crystal & space group & case & theory & lowest optical-branch frequency at the BZ center (negative for an imaginary mode) [1/cm] \\
\hline
W$_2$SSe$_3$ & P$\bar{3}$m1 & - & PBE+D3(BJ) & 18.25 \\
Sb$_2$Se$_2$Te & R3m & -2% isotropic strain within the (0001) plane & PBE+D3(BJ) & 51.60 \\